DFT results

| Formula | Symmetry | Case | Method | Remark | Result |
|---|---|---|---|---|---|
| rutile TiO2 | P42/mnm | Fe on Ti's site, net spin 4 μB at charge 0 and 5 μB at charge -1 | HSE06 | depends on the cell's size | mass-weighted displacement ΔQ between charge states 0 and -1 2.69 amu^½ Å; maximum atomic displacement between charge states 0 and -1 0.14 angstrom |
| reaction Co(iPr-dad)* → Co(CH3CH(CH3)NCHCNCH(CH3)CH3)* + H* on Co/Si-terminated CoSi2(110) | - | iPr-dad: 1,4-diisopropyl-1,4-diazabutadiene | r2SCAN+rVV10//rev-vdW-DF2 | this method puts whole depositions too far uphill | reaction energy relative to isolated adsorbed species, without coadsorbate interactions 0.25 eV |
| pristine wurtzite ZnO(10-10) | - | O atom (in C5HF6O2; bonded to C, and to Zn of the surface; one of 2 alike) of reacted hexafluoroacetylacetone (enol) (split into C5HF6O2 (on Zn) and H (on O)), coverage 0.75 per nm² | r2SCAN ΔSCF on r2SCAN+rVV10 geometries | its lab check passed, but had no case like this; other products may be lower | binding energy E$_{b}$ of the oxygen 1s level with respect to the vacuum level of the surface without adsorbates (calibrated to one measured line) 537.30 eV; XPS chemical shift of O 1s from the substrate component 1.83 eV; O 1s CLS in the initial-state approximation, relative to the substrate peak 0.97 eV; O 1s XPS shift due to final-state effects, measured from the substrate's own peak 0.86 eV |
| reaction Si$_{2}$H$_{6}$* → SiH$_{3}$SiH$_{2}$* + H* on Ni-terminated δ-Ni$_{2}$Si(100) (axes b < a < c) precovered with 5.7 Cl per nm² | - | 1.05 nm² cell | harmonic transition-state theory on RPBE//rev-vdW-DF2 | the layer rearranges into a higher form than its reference, and a lower one may exist; it may split as it lands; the barrier may be too high, as the path starts above the reactants' lowest state; the saddle has no imaginary mode on a rigid slab | decadic logarithm of the forward rate coefficient in s⁻¹ at 200 °C 3.6; decadic logarithm of the forward rate coefficient in s⁻¹ at 300 °C 5.0; decadic logarithm of the forward rate coefficient in s⁻¹ at 400 °C 6.1 |
| amorphous HfO$_{2}$ surface model (OH coverage = 6.7 nm⁻²) | - | band of the Hf-Cl stretch of Cl bonded to Hf (mixed with the antisymmetric Hf-O stretch of OH bonded to two Hf; Hf-O stretch of OH bonded to two Hf; 2 modes per cell) at the reacting site before the step O-H* + O-HfCl3* → (O)2HfCl2* + HCl (earlier: HfCl4 binds at O-H and loses Cl as HCl), 1.2 nm² cell | PBEsol | such values missed their lab check in r2SCAN+rVV10; one small patch, and a learned potential made the glass; less sure, as it couples to atoms that were held | harmonic vibrational frequency (intensity-weighted average) 367 cm-1 |
| amorphous InGaZnO4 with 6.9 OH per nm² | - | band of the bend of OH bonded to Ga and In (mixed with the bend of OH bonded to two Zn; the lower in wavenumber of 2 such; one mode per cell) at the reacting site before the step O-H* + HfCl4 → O-HfCl3* + HCl, 1.2 nm² cell | rev-vdW-DF2 | not checked against measurements; one small patch, and a learned potential made the glass | IR intensity per cell with the field normal to the surface 1.6 km/mol |
| amorphous ternary oxide containing indium and gallium in a mole ratio of 2 to 1 | - | In atom (bonded to 6 O at 2.09 to 2.48 Å), defect-free, quenched sample 8 | r2SCAN with semicore states | such values missed their lab check, which had only other elements; a learned potential made the glass | ¹¹⁵In NMR quadrupolar coupling parameter C_Q 280 MHz |
| pristine Si(001)(2×1) | - | band of the Si-C stretch of CH3 bonded to Si (one mode per cell) at the reacting site after the step SiH3CH3(g) → SiH2CH3* + H* (at the two atoms of one dimer (bare Si and bare Ge)), 2.4 nm² cell | rev-vdW-DF2 | the product may have lower forms | mean length of the bonds involved in the stretch 1.881 angstrom |
| clean MgO(100) slab | - | surface O atom (bonded to 4 Mg, and to C of the adsorbate; 0.5 Å above the adsorbate-free surface's top heavy atom) beside intact adsorbed hexafluoroacetylacetone (enol), coverage 0.71 per nm² | r2SCAN+rVV10 | at best metastable, as a reacted form is lower; a bond of the surface opens | shortest O-Mg bond distance 2.20 angstrom; longest O-Mg bond distance 2.33 angstrom; oxygen–carbon bond distance to the adsorbate 1.45 angstrom |
| CHNC(CH$_{3}$)NCH* on Al/Ru-terminated RuAl(110) | - | - | rev-vdW-DF2 | this method missed its lab check; some starts fell apart, so it may be short-lived | formation energy relative to CH$_{4}$(g), NH$_{3}$(g) and H$_{2}$(g) 4.07 eV |
| loss of the CH$_{3}$CH(CH$_{3}$)NC(CH$_{3}$)NC(CH$_{3}$)CH$_{3}$ ligand from adsorbed Cu(CH$_{3}$CH(CH$_{3}$)NC(CH$_{3}$)NC(CH$_{3}$)CH$_{3}$), leaving Cu* and CH$_{3}$CH(CH$_{3}$)NC(CH$_{3}$)NC(CH$_{3}$)CH$_{3}$* on Al/Cu-terminated θ-CuAl$_{2}$(101) | - | - | rev-vdW-DF2 | this method missed its lab check | reaction barrier measured from the adsorbed reactant 0.20 eV |
| AlN | - | Co$_{Al}$, net spin 3 μB at charge -1 and 2 μB at charge -2 | HISS | such values missed their lab check | E$_{opt}$ (vertical), electron photoionization to the conduction band from charge -2 1.28 eV; vertical emission energy for radiative hole capture at charge state -2 5.34 eV |